Relaxed structures from a DFT study of interstitial W at the perfect screw dislocation in Si (Fd-3m)

They can include metastable forms and reference structures, such as a clean host or a free molecule. Learned potentials proposed many of the starting structures, and made any amorphous part.

The defect in the dipole's cell (Si576W, charge -1, net moment 1 μB), relaxed in r2SCAN:
577
Lattice="20.3435 -18.8596 1.9249 19.8426 18.8596 -1.9245 0 0 15.3992" pbc="T T T"
Si 28.891 9.823 -0.94
Si 13.282 8.963 -0.718
Si 26.658 9.077 -0.72
Si 13.28 6.607 -0.642
Si 15.506 9.759 -0.572
Si 15.505 12.114 -0.551
Si 24.412 13.011 -0.57
Si 17.769 5.869 -0.469
Si 24.446 5.923 -0.519
Si 19.987 6.677 -0.451
Si 19.977 9.034 -0.5
Si 22.197 9.842 -0.533
Si 22.19 12.2 -0.486
Si 17.722 12.922 -0.461
Si 17.799 3.516 -0.323
Si 17.699 15.277 -0.332
Si 19.907 16.1 -0.297
Si 13.575 -0.453 0.048
Si 15.742 0.36 -0.03
Si 39 0.367 0.039
Si 19.828 18.451 -0.034
Si 26.84 -0.329 0.09
Si 5.587 0.44 0.086
Si 29.058 0.46 0.275
Si 24.679 -3.494 0.376
Si 13.51 -2.811 0.361
Si 5.48 2.783 0.36
Si 34.477 3.43 0.437
Si 26.904 -2.678 0.512
Si 11.323 -3.698 0.648
Si 32.251 2.591 0.618
Si 7.714 3.505 0.605
Si 11.309 -6.016 0.727
Si 7.709 5.88 0.695
Si 29.132 -6.698 0.802
Si 30.016 6.681 0.872
Si 9.925 9.013 0.946
Si 30.021 9.038 0.935
Si 9.925 6.65 1.036
Si 9.056 -6.679 1.052
Si 31.367 -5.998 1.076
Si 31.362 -3.664 1.091
Si 27.769 3.651 1.234
Si 27.774 5.98 1.181
Si 12.158 9.766 1.162
Si 25.547 9.855 1.248
Si 12.206 2.675 1.343
Si 14.413 5.838 1.329
Si 25.546 12.218 1.305
Si 33.607 -2.985 1.359
Si 6.762 -2.662 1.383
Si 16.636 6.637 1.429
Si 23.331 6.705 1.414
Si 16.63 8.993 1.371
Si 23.322 9.063 1.376
Si 18.85 9.8 1.422
Si 14.373 12.908 1.355
Si 4.543 -3.486 1.502
Si 25.582 2.786 1.547
Si 14.429 3.481 1.483
Si 21.111 5.899 1.482
Si 18.84 12.155 1.46
Si 21.057 12.964 1.46
Si 10.287 -0.548 1.605
Si 18.926 2.731 1.636
Si 21.138 3.543 1.619
Si 21.027 15.319 1.599
Si 33.322 -0.726 1.789
Si 23.399 -0.382 1.932
Si 2.179 0.414 1.913
Si 12.408 0.353 1.882
Si 19.002 0.381 1.905
Si 25.582 0.43 1.887
Si 16.793 -0.435 1.952
Si 6.672 -0.339 2.031
Si 35.527 0.296 1.967
W 30.884 -0.135 2.145
Si 19.127 -16.137 2.208
Si 21.345 -15.316 2.215
Si 21.303 -3.542 2.203
Si 16.843 -2.787 2.183
Si 23.52 -2.731 2.244
Si 21.341 -12.958 2.34
Si 19.097 -6.706 2.337
Si 21.318 -5.898 2.341
Si 14.628 -3.588 2.29
Si 35.584 2.668 2.322
Si 4.354 3.575 2.285
Si 16.863 -12.238 2.39
Si 23.563 -12.149 2.407
Si 16.872 -9.874 2.434
Si 23.575 -9.788 2.434
Si 19.096 -9.065 2.383
Si 14.637 -5.942 2.423
Si 14.635 -13.051 2.496
Si 25.821 -6.609 2.492
Si 28.135 -3.424 2.496
Si 10.156 -2.77 2.515
Si 12.415 -9.085 2.636
Si 25.797 -8.971 2.561
Si 12.421 -6.737 2.637
Si 31.108 3.509 2.638
Si 28.058 -5.811 2.663
Si 8.812 2.865 2.651
Si 31.133 5.872 2.737
Si 30.349 -2.491 2.833
Si 8.708 0.561 2.932
Si 28.895 9.835 2.916
Si 7.936 -5.862 3.044
Si 11.06 5.846 3.028
Si 32.496 -6.739 3.053
Si 28.855 2.896 3.136
Si 13.279 8.99 3.128
Si 26.666 9.073 3.148
Si 7.947 -3.494 3.159
Si 11.062 3.48 3.175
Si 13.286 6.629 3.21
Si 26.67 6.715 3.164
Si 28.756 0.591 3.285
Si 24.448 5.929 3.338
Si 19.975 9.028 3.347
Si 15.505 9.776 3.274
Si 22.196 9.836 3.314
Si 15.496 12.135 3.293
Si 24.409 13.001 3.268
Si 34.701 -3.593 3.379
Si 17.763 5.862 3.377
Si 19.983 6.672 3.394
Si 22.188 12.194 3.36
Si 17.715 12.936 3.388
Si 36.913 -2.795 3.526
Si 3.392 -2.719 3.482
Si 15.571 2.693 3.466
Si 17.788 3.506 3.521
Si 24.468 3.575 3.468
Si 17.69 15.293 3.516
Si 22.258 2.764 3.566
Si 19.9 16.105 3.554
Si 3.234 -0.379 3.823
Si 26.712 -0.376 3.849
Si 36.823 -0.443 3.795
Si 15.615 0.352 3.826
Si 22.316 0.413 3.832
Si 39.04 0.377 3.839
Si 19.815 18.454 3.827
Si 13.388 -0.46 3.929
Si 20.123 -0.406 3.855
Si 5.401 0.437 3.9
Si 32.468 0.667 3.954
Si 22.485 -16.096 4.108
Si 17.966 -3.571 4.122
Si 20.18 -2.758 4.097
Si 17.978 -15.377 4.165
Si 24.674 -3.502 4.223
Si 13.497 -2.804 4.209
Si 5.469 2.795 4.209
Si 17.987 -13.008 4.293
Si 24.689 -12.93 4.332
Si 20.212 -12.195 4.273
Si 20.219 -9.833 4.309
Si 22.444 -9.026 4.344
Si 15.762 -6.724 4.334
Si 22.448 -6.666 4.289
Si 17.982 -5.925 4.254
Si 26.912 -2.709 4.322
Si 34.52 3.583 4.301
Si 15.759 -9.08 4.372
Si 24.672 -5.861 4.376
Si 13.529 -12.235 4.465
Si 26.913 -12.143 4.496
Si 13.538 -9.883 4.514
Si 26.921 -9.784 4.502
Si 11.263 -3.523 4.462
Si 32.284 2.9 4.525
Si 7.656 3.687 4.489
Si 29.16 -6.652 4.643
Si 11.269 -5.897 4.562
Si 7.672 6.007 4.557
Si 29.15 -9.019 4.735
Si 30.012 6.673 4.736
Si 30.381 0.288 4.818
Si 9.933 9.036 4.788
Si 30.018 9.032 4.789
Si 9.053 -6.662 4.911
Si 31.381 -5.874 4.908
Si 31.359 -3.501 4.853
Si 9.925 6.675 4.875
Si 12.156 9.812 5.002
Si 27.787 5.923 5.069
Si 25.536 9.873 5.094
Si 6.771 -2.694 5.202
Si 12.217 2.645 5.22
Si 27.787 3.563 5.168
Si 14.413 5.824 5.173
Si 16.629 8.994 5.213
Si 23.317 9.065 5.226
Si 25.533 12.227 5.156
Si 14.372 12.946 5.193
Si 4.549 -3.502 5.339
Si 33.564 -2.737 5.281
Si 14.439 3.463 5.336
Si 21.105 5.901 5.33
Si 16.636 6.634 5.276
Si 23.322 6.708 5.264
Si 18.851 9.801 5.269
Si 18.843 12.159 5.304
Si 21.063 12.969 5.306
Si 25.574 2.793 5.41
Si 21.035 15.327 5.443
Si 8.688 0.531 5.453
Si 18.918 2.729 5.479
Si 21.128 3.546 5.465
Si 6.566 -0.371 5.735
Si 33.617 -0.38 5.686
Si 18.984 0.378 5.727
Si 25.64 0.448 5.742
Si 16.791 -0.438 5.753
Si 23.438 -0.373 5.791
Si 2.182 0.411 5.805
Si 35.802 0.38 5.788
Si 12.306 0.322 5.876
Si 19.146 -16.132 6.039
Si 16.837 -2.788 6.022
Si 21.361 -15.321 6.053
Si 14.624 -3.593 6.135
Si 21.312 -3.53 6.053
Si 23.531 -2.72 6.095
Si 35.667 2.725 6.13
Si 4.351 3.569 6.139
Si 21.348 -12.964 6.184
Si 16.901 -12.176 6.241
Si 19.114 -9.037 6.234
Si 19.108 -6.685 6.189
Si 21.328 -5.884 6.192
Si 23.569 -12.16 6.254
Si 16.895 -9.828 6.284
Si 23.568 -9.804 6.282
Si 25.796 -6.659 6.341
Si 14.638 -5.946 6.264
Si 14.684 -12.943 6.36
Si 25.796 -9.021 6.407
Si 12.413 -6.725 6.44
Si 28.015 -3.514 6.379
Si 8.82 2.755 6.356
Si 12.408 -9.081 6.46
Si 28.022 -5.876 6.514
Si 10.167 -2.88 6.509
Si 31.113 3.582 6.531
Si 31.13 5.927 6.63
Si 30.272 -2.913 6.835
Si 10.269 -0.575 6.782
Si 28.89 9.829 6.768
Si 32.49 -6.68 6.891
Si 7.92 -5.858 6.902
Si 11.043 5.846 6.865
Si 7.917 -3.493 7.036
Si 30.421 -0.613 6.984
Si 11.03 3.478 6.994
Si 13.279 6.616 7.041
Si 26.646 6.75 6.99
Si 13.28 8.976 6.952
Si 26.653 9.093 6.986
Si 28.917 2.765 7.078
Si 15.501 9.777 7.111
Si 15.495 12.14 7.125
Si 24.414 13.009 7.127
Si 34.694 -3.549 7.213
Si 17.772 5.863 7.224
Si 24.437 5.932 7.185
Si 19.989 6.676 7.247
Si 19.979 9.033 7.196
Si 22.199 9.842 7.165
Si 22.191 12.201 7.211
Si 17.717 12.933 7.232
Si 3.41 -2.721 7.324
Si 15.589 2.697 7.323
Si 24.45 3.577 7.323
Si 36.914 -2.774 7.38
Si 22.241 2.766 7.414
Si 17.801 3.511 7.374
Si 17.692 15.29 7.359
Si 19.905 16.103 7.4
Si 13.578 -0.454 7.748
Si 3.356 -0.379 7.683
Si 20.078 -0.405 7.695
Si 26.664 -0.374 7.744
Si 36.877 -0.425 7.683
Si 32.466 0.342 7.674
Si 15.747 0.357 7.669
Si 22.276 0.413 7.661
Si 39.062 0.389 7.712
Si 19.835 18.454 7.667
Si 5.583 0.438 7.783
Si 20.171 -2.756 7.943
Si 22.48 -16.095 7.965
Si 18.036 -15.332 8.001
Si 17.957 -3.563 7.969
Si 18.016 -12.977 8.136
Si 20.234 -12.178 8.119
Si 22.446 -6.665 8.14
Si 17.977 -5.917 8.105
Si 24.653 -3.509 8.081
Si 13.512 -2.811 8.06
Si 28.761 0.565 8.076
Si 5.478 2.781 8.058
Si 34.526 3.485 8.121
Si 24.687 -12.935 8.191
Si 20.23 -9.822 8.157
Si 15.761 -9.068 8.226
Si 22.45 -9.021 8.193
Si 15.756 -6.715 8.188
Si 24.669 -5.867 8.225
Si 26.873 -2.704 8.212
Si 13.53 -12.194 8.324
Si 11.324 -3.698 8.348
Si 32.307 2.674 8.267
Si 7.713 3.502 8.303
Si 26.904 -12.136 8.395
Si 13.53 -9.839 8.37
Si 26.911 -9.786 8.381
Si 11.311 -6.015 8.428
Si 7.708 5.875 8.393
Si 29.152 -6.682 8.505
Si 29.148 -9.043 8.592
Si 30.007 6.714 8.604
Si 9.927 9.003 8.644
Si 9.925 6.642 8.732
Si 30.019 9.063 8.657
Si 9.056 -6.675 8.756
Si 31.384 -5.946 8.817
Si 31.386 -3.591 8.854
Si 27.762 6.014 8.894
Si 12.169 9.73 8.851
Si 12.205 2.675 9.04
Si 27.762 3.691 8.958
Si 14.412 5.837 9.015
Si 16.632 8.986 9.049
Si 25.545 9.86 8.957
Si 25.544 12.222 9.01
Si 6.762 -2.665 9.081
Si 16.637 6.632 9.116
Si 23.327 6.71 9.12
Si 23.32 9.067 9.079
Si 18.849 9.799 9.116
Si 14.386 12.89 9.053
Si 4.543 -3.487 9.199
Si 33.596 -2.805 9.174
Si 25.577 2.796 9.248
Si 14.428 3.48 9.176
Si 21.109 5.901 9.185
Si 18.84 12.156 9.151
Si 21.057 12.965 9.156
Si 10.286 -0.548 9.304
Si 18.924 2.731 9.339
Si 21.135 3.544 9.327
Si 21.027 15.319 9.295
Si 33.555 -0.462 9.569
Si 23.344 -0.382 9.634
Si 2.183 0.412 9.616
Si 12.408 0.353 9.581
Si 18.999 0.383 9.618
Si 25.508 0.435 9.582
Si 35.75 0.359 9.639
Si 16.792 -0.432 9.66
Si 6.664 -0.342 9.731
Si 19.156 -16.119 9.893
Si 21.366 -15.307 9.909
Si 21.291 -3.541 9.903
Si 16.845 -2.784 9.885
Si 23.501 -2.727 9.945
Si 21.349 -12.952 10.037
Si 19.097 -6.699 10.037
Si 21.316 -5.895 10.041
Si 14.63 -3.585 9.992
Si 35.66 2.705 9.99
Si 4.353 3.568 9.987
Si 16.886 -12.214 10.088
Si 23.567 -12.152 10.106
Si 16.882 -9.856 10.132
Si 23.569 -9.794 10.134
Si 19.104 -9.055 10.083
Si 14.64 -5.938 10.126
Si 14.662 -13.012 10.19
Si 25.795 -6.636 10.194
Si 28.042 -3.505 10.237
Si 10.157 -2.77 10.216
Si 12.416 -9.074 10.344
Si 25.789 -8.991 10.263
Si 12.423 -6.729 10.343
Si 31.16 3.489 10.309
Si 28.031 -5.873 10.367
Si 8.807 2.861 10.351
Si 31.155 5.857 10.434
Si 28.775 0.591 10.516
Si 8.703 0.557 10.631
Si 28.892 9.845 10.631
Si 32.522 -6.787 10.745
Si 7.936 -5.86 10.748
Si 11.058 5.838 10.727
Si 30.277 -2.818 10.763
Si 28.91 2.889 10.814
Si 13.289 8.958 10.821
Si 7.947 -3.492 10.86
Si 11.058 3.474 10.874
Si 13.289 6.606 10.905
Si 26.668 6.719 10.881
Si 26.664 9.078 10.859
Si 24.446 5.931 11.042
Si 19.971 9.029 11.045
Si 15.516 9.74 10.959
Si 22.192 9.837 11.015
Si 15.519 12.085 10.97
Si 24.406 13.002 10.97
Si 34.718 -3.612 11.089
Si 17.759 5.865 11.075
Si 19.979 6.673 11.095
Si 22.185 12.195 11.059
Si 17.723 12.924 11.086
Si 36.925 -2.796 11.234
Si 3.392 -2.72 11.181
Si 15.568 2.697 11.166
Si 17.785 3.509 11.222
Si 24.473 3.575 11.176
Si 17.703 15.283 11.217
Si 22.262 2.764 11.272
Si 19.907 16.101 11.255
Si 3.225 -0.382 11.532
Si 36.868 -0.447 11.525
Si 26.776 -0.331 11.46
Si 15.613 0.355 11.531
Si 30.41 -0.608 11.631
Si 13.387 -0.458 11.632
Si 20.129 -0.402 11.571
Si 32.522 0.343 11.581
Si 5.394 0.432 11.606
Si 22.326 0.415 11.56
Si 39.07 0.376 11.562
Si 19.805 18.448 11.558
Si 22.484 -16.098 11.81
Si 17.965 -3.569 11.825
Si 20.178 -2.755 11.802
Si 18.031 -15.344 11.856
Si 24.654 -3.49 11.925
Si 13.498 -2.802 11.91
Si 5.463 2.79 11.913
Si 18.01 -12.987 11.99
Si 24.684 -12.938 12.033
Si 20.229 -12.181 11.973
Si 20.226 -9.824 12.01
Si 22.448 -9.02 12.045
Si 15.764 -6.724 12.038
Si 22.447 -6.661 11.99
Si 17.984 -5.924 11.957
Si 26.875 -2.673 12.032
Si 34.519 3.479 11.979
Si 15.763 -9.081 12.075
Si 24.669 -5.854 12.077
Si 32.303 2.668 12.138
Si 13.542 -12.236 12.162
Si 26.907 -12.16 12.197
Si 13.544 -9.882 12.219
Si 26.91 -9.806 12.203
Si 11.263 -3.52 12.164
Si 7.65 3.677 12.191
Si 11.269 -5.893 12.267
Si 7.665 5.995 12.26
Si 29.139 -9.058 12.438
Si 29.144 -6.702 12.355
Si 30.028 6.65 12.428
Si 9.927 9.01 12.495
Si 30.025 9.016 12.488
Si 9.051 -6.654 12.62
Si 31.404 -6.058 12.64
Si 9.919 6.655 12.578
Si 31.411 -3.743 12.653
Si 12.167 9.732 12.713
Si 27.811 5.887 12.76
Si 25.532 9.875 12.8
Si 6.769 -2.694 12.903
Si 12.214 2.645 12.921
Si 27.837 3.513 12.862
Si 14.411 5.824 12.879
Si 16.63 8.988 12.917
Si 23.314 9.065 12.927
Si 25.531 12.229 12.86
Si 14.404 12.828 12.881
Si 4.547 -3.501 13.04
Si 33.59 -2.868 13.02
Si 14.436 3.463 13.039
Si 21.103 5.902 13.032
Si 16.635 6.63 12.979
Si 23.32 6.707 12.967
Si 18.851 9.797 12.97
Si 18.845 12.154 13.006
Si 21.063 12.967 13.008
Si 25.605 2.786 13.103
Si 21.037 15.324 13.146
Si 8.686 0.529 13.153
Si 18.917 2.732 13.182
Si 21.129 3.547 13.168
Si 33.617 -0.524 13.446
Si 6.565 -0.372 13.437
Si 18.987 0.381 13.438
Si 25.763 0.451 13.442
Si 16.793 -0.436 13.459
Si 23.522 -0.366 13.492
Si 35.778 0.333 13.512
Si 2.173 0.407 13.522
Si 12.303 0.322 13.576
Si 19.15 -16.132 13.748
Si 16.837 -2.786 13.726
Si 21.363 -15.322 13.759
Si 14.624 -3.593 13.837
Si 21.311 -3.528 13.757
Si 23.531 -2.714 13.804
Si 35.643 2.679 13.847
Si 4.344 3.565 13.844
Si 21.348 -12.965 13.888
Si 16.883 -12.216 13.941
Si 19.105 -9.052 13.936
Si 19.105 -6.694 13.891
Si 21.327 -5.886 13.895
Si 14.662 -13.02 14.049
Si 23.567 -12.163 13.957
Si 16.883 -9.857 13.985
Si 23.565 -9.807 13.983
Si 25.788 -6.666 14.037
Si 14.638 -5.948 13.966
Si 30.287 -0.634 14.05
Si 25.791 -9.027 14.107
Si 12.413 -6.729 14.142
Si 28.009 -3.518 14.061
Si 8.819 2.752 14.058
Si 12.412 -9.086 14.162
Si 28.01 -5.885 14.21
Si 10.165 -2.879 14.209
Si 31.146 3.468 14.192
Si 31.148 5.843 14.296
Si 30.27 -2.924 14.479
Si 10.267 -0.574 14.483
Si 32.518 -6.789 14.614
Si 7.916 -5.852 14.606
Si 11.042 5.842 14.572
Si 7.915 -3.489 14.739
Si 11.029 3.475 14.697
Si 26.659 6.727 14.68
Si 28.963 2.704 14.779
Si 34.761 -3.703 14.886
Si 3.41 -2.72 15.026
Si 15.587 2.7 15.026
Si 24.465 3.567 15.015
Si 36.924 -2.808 15.083
Si 22.253 2.762 15.109
Si 32.188 0.253 15.246
Si 36.794 -0.463 15.436
Si 3.361 -0.378 15.388
Si 20.11 -0.405 15.392
Si 22.323 0.41 15.356
Si 20.174 -2.756 15.646
Si 22.472 -16.099 15.674
Si 18.015 -15.355 15.709
Si 17.959 -3.565 15.671
Si 18.002 -12.998 15.841
Si 20.223 -12.187 15.821
Si 22.454 -6.662 15.841
Si 17.975 -5.922 15.805
Si 24.682 -12.94 15.894
Si 20.226 -9.829 15.859
Si 15.756 -9.082 15.925
Si 22.449 -9.021 15.894
Si 15.755 -6.725 15.888
Si 24.679 -5.855 15.925
Si 13.529 -12.231 16.015
Si 26.897 -12.143 16.097
Si 13.529 -9.865 16.066
Si 26.903 -9.795 16.081
Si 29.135 -9.055 16.291
